* homogeneous gas-phase protolytic reaction between ScBr3 and HCl producing ScBr2Cl and HBr: ωB97X-D3(BJ) R_Sc–Br (reacting bond in reactant 1) 2.41 Å, Sc–Br Mayer bond order in the first reactant (reacting bond) 1.12, atomic charge of Sc in the first reactant from Hirshfeld population analysis 0.59 e, H–Cl bond length (reacting bond, second reactant) 1.28 Å, Mayer bond order of the reacting H-Cl bond in the second reactant 0.99
* beta-Si3N4 (0001) with 6.0 OH and 6.0 NH groups per nm², tricarbonyl(trimethylenemethane)ruthenium adsorbed on a full inhibitor layer of (dimethylamino)trimethylsilane (bound by SiMe3(NMe2) + H* → SiC3H9* + C2H7N; 2.0 per nm²), 1.50 nm² cell: transition-state theory on optB88-vdW//r2SCAN+rVV10 (remark: not checked against measurements; the slab has a lower form; with estimated vibrations) log10 of the first-order rate constant for molecular desorption in s⁻¹ at 150 °C 12.2
* the gas-phase reaction Ir(EtCp)(C2H4)2 + NH3 → Ir(NH2)(C2H4)2 + EtCpH: PBE0-D3(BJ) (remark: not checked against measurements) reaction enthalpy at 298 K 222.0 kJ/mol, entropy of reaction at 298 K and 1 bar 45 J/(mol K)
* bare W(110) versus 4H-SiC(0001), with one H on each top Si atom, initial uptake of tetrakis(dimethylamido)hafnium after the inhibitor aniline (100 Pa; a layer with a one-molecule gap in each cell wherever it stays), precursor at 10 Pa: transition-state theory on rev-vdW-DF2//r2SCAN+rVV10 (no better than guessing on published processes) (remark: this method missed its lab check on sticking probabilities; first steps on ideal surfaces, not a film's selectivity; this approach missed its lab check on selectivity; uptake on H-terminated SiC is rough; uptake on W(110) may be too high) log10 of the uptake rate on W(110) over that on H-terminated SiC (150 °C) 15.1, log10 of the uptake rate on W(110) over that on H-terminated SiC (250 °C) 14.0, log10 of the uptake rate on W(110) over that on H-terminated SiC (350 °C) 13.2
* third intermediate in the aqueous cleavage of the Si-O bond of Si(NHSiH3)(OSiH3)(OH)-OSiH3 (a cluster model of silicon oxynitride) by water (helped by H3PO4), 3 further explicit waters, etchant at 1 mol/L, associative path; at this point: adduct: ωB97M-V/SMD//B3LYP-D4 Wiberg bond index of the Si–O bond to the leaving group 0.35, intrinsic atomic orbital (IAO) charge on the Si center 1.85 e, IAO charge q(O) of the leaving atom -0.84 e
* cubic Nb [Im-3m], in shear on (123) along [11-1], other stresses relaxed: r²SCAN (remark: not checked against measurements; the structure may change to another form before the highest stress) engineering shear strain γ at the ideal shear strength 24.5 %
* a-Al2O3 surface, no adsorbates, reaction AlCl3(PMe3)* + 3 H* (on O) → Al vacancy holding 3 H + AlCl3(PMe3)(g) at a top Al atom (originally bonded to 3 O), 1.11 nm² cell: r2SCAN+rVV10 (remark: not checked against measurements; a state may be metastable; one patch of a glass that a learned potential made) E_des(etch product) 2.27 eV
* low-density non-crystalline InGaZnO4 (mass density 4.75 g/cm³), O atom (of a hydroxyl; neighbours Zn at 2.21 Å (which has 4 O), In at 2.26 Å (6 O), In at 2.43 Å (6 O); H at 0.973 Å; 0.97 Å from the defect) at interstitial H (charge +1; as a hydroxyl; nearest metals Zn at 2.6 Å, In at 2.6 Å, In at 2.7 Å, Ga at 3.3 Å and Ga at 3.6 Å), 1 eV broadening, energy scale calibrated to ZnO's measured peak: LAK with a full core hole on r2SCAN geometries (remark: not checked against measurements; a learned potential made the glass; includes a lasting rearrangement of the glass) O K-edge absorption intensity at the top of peak 1 of 2 (as a cross section) 1.65 Mb, O K-edge XAS peak cross-section (peak 2 of 2) 0.83 Mb
* interstitially incorporated K in amorphous Zn2SiO4, charge +1, mean over cells: r²SCAN (remark: a learned potential made the glass) Bader net charge qB of K at the top of the migration barrier 0.83 e, net spin moment at the migration saddle point 0 Bohr magnetons, closest-atom distance from K in the transition-state configuration for migration 2.44 Å, strain energy of the amorphous host at the migration saddle point 2.93 eV
* reaction Mo((CH3)3CN)2Cl2(g) + 9 H2O2(g) → Mo(s) + 2 CH3CN(g) + 4 CO(g) + 2 HCl(g) + 14 H2O(g): ωB97M-V with measured sublimation enthalpies (remark: this method missed its lab check) change in enthalpy on reaction, ΔH, at 298 K -23.82 eV
* single ruthenium adatom on Co(0001) whose surface layer is a quarter Pb: transition-state theory on r2SCAN+rVV10 with RPBE's prefactor (remark: not checked against measurements; the adatom is metastable, as it's lower once it enters or rearranges the surface; the added element's arrangement is assumed; the prefactor is assumed, and may be tenfold off) exchange frequency per pathway with a surface atom at 25 °C 8.3e-08 s⁻¹, exchange frequency per pathway with a surface atom at 100 °C 0.00067 s⁻¹, exchange frequency per pathway with a surface atom at 250 °C 19 s⁻¹, exchange frequency per pathway with a surface atom at 400 °C 5700 s⁻¹
* amorphous In2O3, In atom (bonded to 6 O; 3.79 Å from the defect) at an O vacancy (charge 0; the missing O was bonded to 4 In; nearest metals In at 1.6 Å, In at 1.8 Å, In at 2.4 Å, In at 2.5 Å and In at 3.7 Å): r²SCAN (remark: not checked against measurements; a learned potential made the glass; with the core hole its sign may differ) In 1s binding energy shift without final-state effects, relative to the In average in the defect-free film 0.05 eV, defect-induced initial-state shift in the In 1s binding energy of the same atom 0.06 eV
* solid Zr(C8H16NO)4 (C8H16NO has SMILES CC(C)N=C([O-])C(C)(C)C), molecular crystal, space group Cc, 2 formula units per primitive cell: rev-vdW-DF2 (remark: this method missed its lab check on differences between like compounds; this functional's sublimation energies depend on the pseudopotentials) static sublimation energy without vibrational contributions 162.5 kJ/mol, ΔH_sub(298 K) 159.1 kJ/mol, rigid-molecule static sublimation energy (in-crystal molecular geometry) 168.7 kJ/mol, negative of the monomer deformation energy in the crystal (−E_def) -6.3 kJ/mol
* acetylacetonate-loss step Al(C5H7O2)(CH3)* → Al(CH3)* + C5H7O2* on Al3Sc(111) (mixed Al/Sc termination), acac: acetylacetonate: RPBE//rev-vdW-DF2 (remark: DFT didn't follow the whole path) activation energy (Ea) relative to the adsorbed reactant state 0.54 eV
* gaseous ZrH3Cl, name: chlorotrihydridozirconium: CCSD(T)//ωB97X-D3(BJ) (remark: not checked against measurements) vertical ionisation energy (VIE) 11.07 eV, IE_ad (rearranged cation structure) 8.35 eV, vertical electron affinity 0.80 eV, adiabatic electron affinity 1.15 eV, VDE of the anion 1.39 eV
* C at the asymmetric 52.2° grain boundary (3 -4 0)/(2 -11 10) (Σ75) in CsCl-type NiAl, lowest arrangement found, 3.25 solute atoms per nm²: LAK + Landauer transport (remark: the same calculation in r2SCAN missed its lab check on pure metals' clean boundaries; the solute changed the boundary's structure; may not be converged) ΔγGB (specific resistance change from the clean GB) 0.098 fΩ m², specific resistance (resistance × area) 0.876 fΩ m², average probability that an electron coming from the (3 -4 0) grain is reflected 47.1 %, average probability that an electron coming from the (2 -11 10) grain is reflected 47.7 %, G/A (Landauer) 0.5415 ×10¹⁵ S/m²
* Cl-terminated Si(001)-2×1 (except at the reaction site), reaction SiH3Cl(g) → SiH2Cl* + H* (dissociative adsorption) at the two atoms of one dimer (bare Si and bare Si), 2.36 nm² cell: transition-state theory on RPBE//r2SCAN+rVV10 (remark: r2SCAN+rVV10 missed its lab check on barriers) log10 reaction rate (s⁻¹ per free site, from the gas, 1 Torr, 400 °C) 0.2, log10 reaction rate (s⁻¹ per free site, from the gas, 1 Torr, 600 °C) 0.6, log10 reaction rate (s⁻¹ per free site, from the gas, 1 Torr, 800 °C) 0.9, log10 reaction rate (s⁻¹ per free site, from the gas, 1 Torr, 1000 °C) 1.2
* wurtzite Al0.67Sc0.33N(0001) thin-film capacitor with its top and bottom Al(111) electrodes shorted together, 8 cation planes thick, ordered alloy with zigzag chains of the rarer cation, fcc Al strained to fit the film, abrupt single-domain model, with 1/3 N added for each outermost cation at its top interface, at the top electrode: PBEsol with a finer k-mesh on r2SCAN+rVV10 geometries (remark: the same calculation in r2SCAN+rVV10 missed its lab check; an electrode reconstructed; includes any change in the interface's bonding) ferroelectric modulation of the electron barrier height (polarisation away from minus towards the electrode) -0.03 eV
* freestanding ZnO thin film with (100) surfaces and 5 cation layers derived from the Fm-3m rocksalt structure, bare: one-shot HSE06 on r2SCAN+rVV10 orbitals and geometries (remark: not checked against measurements) surface energy per unit area (mean of both faces) 0.7 J/m², energy above the bulk wurtzite phase (P63mc) 406.2 meV per cation, energy of the crystal that it was cut from relative to the bulk wurtzite (P63mc) phase 256.7 meV per cation
* the gas-phase reaction AlFCl2 → AlFCl + Cl: PBE0-D3(BJ) initial-state Al-Cl bond length for the ligand that is lost 2.064 Å, Σ(Wiberg-Mayer bond orders) to the leaving ligand 0.98, relaxed stretching force constant of the bond being broken 289 N/m, Σq_Bader over the atoms of the leaving ligand, reactant state -0.80 e, electronic dissociation energy with fragments kept at their geometries in the reactant 477 kJ/mol
* gaseous SeO2(OH), name: hydroxodioxoselenium: ωB97M-V//ωB97X-D3(BJ) (remark: spin-contaminated) energy change on structural relaxation of the cation after vertical ionization -0.81 eV
* tetragonal (P42/nmc) Hf0.5Zr0.5O2 with W on 6.25% of the cation sites and compensating vacancies on 3.12% of the cation sites, stress-free, one quasi-random Zr15Hf14W2O64 cell: HSE06 (remark: not checked against measurements; the tetragonal cell is distorted, and is tetragonal only on average) direction-averaged optical permittivity 4.56
* adsorbate-free Ru (0001) facet, surface Ru atom (bonded to 2 H and 9 Ru; level with the adsorbate-free surface's top heavy atom; one of 2 alike) beside reacted trisilylamine (split into H6NSi3 (on Ru) and 3 × H (on Ru)), coverage 0.99 per nm²: PBEsol ΔSCF on r2SCAN+rVV10 geometries (remark: its lab check passed, but had no case like this; other products may be lower) Ru 3d5/2 binding energy (referenced to the Fermi level, calibrated to one measured line) 279.73 eV, ΔBE(Ru 3d5/2) vs. the substrate peak -0.26 eV
* trimethyl(pyrrolidino)silane adsorbed on amorphous SiO2 with 4.1 Si-CH3 per nm², coverage 0.69 per nm², intact: HSE06-D3//r2SCAN+rVV10 (remark: not checked against measurements; one small patch, and a learned potential made the glass) adsorption energy E_ads (negative = exothermic) -0.78 eV